Simulation summary

[harmonic transition-state theory on RPBE//rev-vdW-DF2] the reaction MoH2(EtCp)2* → MoH2(cyclo[C(CHCH3)CHCHCHCH])(EtCp)* + H* on Mo(110) precovered with 9.1 O per nm², 1.75 nm² cell (remark: an adsorbate's ring lies on the surface, and has nearly left its metal; may be too fast, as any rise to the separated fragments isn't counted): log10 of the forward rate constant in s⁻¹ (200 °C) = 5.8, log10 of the forward rate constant in s⁻¹ (300 °C) = 6.9, log10 of the forward rate constant in s⁻¹ (400 °C) = 7.6
[LAK on r²SCAN geometries] amorphous gallium zinc oxide with an atomic Ga:Zn ratio of 1:5, O atom (bonded to 4 Zn; 3.07 Å from the defect) at interstitial H (charge -1; as H on metal; nearest metals Zn at 1.7 Å, Zn at 1.8 Å, Zn at 2.8 Å, Zn at 3.3 Å and Zn at 3.4 Å) (remark: such values missed their lab check; a learned potential made the glass; usually not the lowest form at this charge): quadrupole coupling C_Q of ¹⁷O = 2.18 MHz